r2SCAN gives a substitutional Al impurity at the Hf site next to a substitutional Sn impurity at the Hf site (Al(Hf)–Sn(Hf)) in monoclinic HfO2 an E_bind for Al(Hf)^{0} + Sn(Hf)^{0} ⇌ (Al(Hf)-Sn(Hf))^{0} (isolated defects minus complex) of 0.05 eV, an E_bind for Al(Hf)^{1-} + Sn(Hf)^{0} ⇌ (Al(Hf)-Sn(Hf))^{1-} (isolated defects minus complex) of 0.09 eV and an E_bind for Al(Hf)^{1-} + Sn(Hf)^{2-} ⇌ (Al(Hf)-Sn(Hf))^{3-} (isolated defects minus complex) of 0.23 eV.